{"formula": "trigonal ordered MnTe0.5Se0.5", "sg": "P3m1", "case": "ferromagnetic (11-20) planes stacked antiferromagnetically", "xc": "HSE03", "net moment [μB/atom]": 0.0}